At the HSE12s level, YNi2Zn3 [P6/mmm] shows an average DOS within approximately ±0.4 eV of the Fermi level of 0.457 states/eV per atom.

According to PBEsol, the neutral Zn vacancy in Zr3ZnIn2 [P4/mmm, #123] (periodic cell with 24 atoms) has an average DOS within approximately ±0.4 eV of the Fermi level of 0.765 states/eV per atom.

According to SOGGA, Ni7Cu2 [P-62m, #189] has an average DOS within approximately ±0.4 eV of the Fermi level of 1.516 states/eV per atom, a spin polarization P close to the Fermi level of -57.91 % and a maximum spin magnetic moment on a single atom of 0.672 μ_B.

At the PBEsol level, a Te-for-Se substitution (next to 2 Hf and 1 V) in a sheet of HfVS2Se2 (substitution level 1/12) shows an average DOS within approximately ±0.4 eV of the Fermi level of 0.507 states/eV per atom, a spin polarization P close to the Fermi level of 59.58 %, a M_tot per cell of 6.456 μ_B and a maximum spin magnetic moment on a single atom of 1.073 μ_B.

According to vdW-DF, a neutral Zn vacancy (site 1 of 3) in Sr4Zn3Ge [Pmm2] (32-atom cell) has an average DOS within approximately ±0.4 eV of the Fermi level of 0.726 states/eV per atom.

According to AM05, the neutral Ni vacancy (12-fold site) in Ni6BSi2 [P31m, #157] (periodic cell with 27 atoms) has an average DOS within approximately ±0.4 eV of the Fermi level of 0.480 states/eV per atom.

According to rVV10, a neutral Pt-on-S antisite (site 6 of 6) in HfNbPtS6 [P3m1] (36-atom cell) has an average DOS within approximately ±0.4 eV of the Fermi level of 0.302 states/eV per atom.

According to r²SCAN+rVV10, CaRu2Zn2B [P4/mmm, #123] has an average DOS within approximately ±0.4 eV of the Fermi level of 0.593 states/eV per atom.

According to HSE06, Ag2Al [P-62m, #189] has an average DOS within approximately ±0.4 eV of the Fermi level of 0.234 states/eV per atom.

At the r²SCAN+D3(BJ) level, ZnRu15Si16 [Fm-3m, #225] shows an average DOS within approximately ±0.4 eV of the Fermi level of 0.194 states/eV per atom.

According to HSE06, In substituting for Si in LaPdZn2Si [Imm2] (11.1% In) has an average DOS within approximately ±0.4 eV of the Fermi level of 0.394 states/eV per atom.

At the AM05 level, a Ni-for-Si substitution in alpha-iron disilicide (substitution level 1/16) shows an average DOS within approximately ±0.4 eV of the Fermi level of 0.412 states/eV per atom.

According to HSE06, a Co-for-Ir substitution in LaIrSiP [P4/nmm, #129] (substitution level 1/8) has an average DOS within approximately ±0.4 eV of the Fermi level of 0.264 states/eV per atom.

At the r²SCAN+D3(BJ) level, the neutral Al vacancy (next to 6 Al, 2 Pd and 6 Ru) in Ru3PdAl4 [Pmmm, #47] (periodic cell with 32 atoms) shows an average DOS within approximately ±0.4 eV of the Fermi level of 0.596 states/eV per atom.

At the PBEsol level, A15 triniobium tin [Pm-3n, #223] shows an average DOS within approximately ±0.4 eV of the Fermi level of 1.166 states/eV per atom.

At the PBEsol level, a neutral Ni antisite on the Fe site (next to 7 Fe, 4 Ga and 3 Ni) in Fe4NiGa2 [R-3m, #166] (periodic cell with 28 atoms) shows an average DOS within approximately ±0.4 eV of the Fermi level of 0.576 states/eV per atom, a spin polarization P close to the Fermi level of -6.74 %, a M_tot per cell of 32.28 μ_B and a maximum spin magnetic moment on a single atom of 2.308 μ_B.

According to r²SCAN+rVV10, Zr5NbC6 [C2/m, #12] has an average DOS within approximately ±0.4 eV of the Fermi level of 0.197 states/eV per atom.

At the PBEsol level, a Hg-for-Al substitution (3-fold site) in D011 nickel trialuminide (substitution level 1/24) shows an average DOS within approximately ±0.4 eV of the Fermi level of 0.307 states/eV per atom.

At the r2SCAN level, a Sr-for-La substitution in LaScGa2 [P4/mmm, #123] (substitution level 1/8) shows an average DOS within approximately ±0.4 eV of the Fermi level of 0.587 states/eV per atom.

According to HSE06, the neutral Be vacancy (site 1 of 2) in Be2Ru [P6_3/mmc, #194] (periodic cell with 36 atoms) has an average DOS within approximately ±0.4 eV of the Fermi level of 0.501 states/eV per atom.

At the TASK level, Ta6WC7 [C2/m, #12] shows an average DOS within approximately ±0.4 eV of the Fermi level of 0.317 states/eV per atom.

According to AM05, RuRhAl2 [Fm-3m, #225] (remark: doubtful) has an average DOS within approximately ±0.4 eV of the Fermi level of 0.421 states/eV per atom.

According to HSE06, TiMoCN [P-3m1, #164] has an average DOS within approximately ±0.4 eV of the Fermi level of 0.388 states/eV per atom.

At the mBEEF level, La3In3Ga [P-1] shows an average DOS within approximately ±0.4 eV of the Fermi level of 0.803 states/eV per atom.